- a-Hf₀.₄₄Al₀.₃₂Si₀.₂₄O₁.₈₄: r2SCAN with HSE06's shift (remark: a learned potential made the glass) calculated optical gap E_opt from Tauc extrapolation 5.948 eV, optical constant n at 633 nm 1.812
- a-Sb₄₂Te₅₈: r2SCAN with HSE06's shift (remark: a learned potential made the glass; this method failed a lab check: Tauc gap, between like materials) calculated optical gap E_opt from Tauc extrapolation 0.691 eV
- a-Si₀.₆B₀.₄OxNy (N/(N+O) = 0.59): r2SCAN with HSE06's shift (remark: a learned potential made the glass) calculated optical gap E_opt from Tauc extrapolation 4.686 eV, optical constant n at 633 nm 1.775
- a-Ge₃₃Se₆₇: r2SCAN with HSE06's shift (remark: a learned potential made the glass; this method failed a lab check: Tauc gap, between like materials) calculated optical gap E_opt from Tauc extrapolation 1.390 eV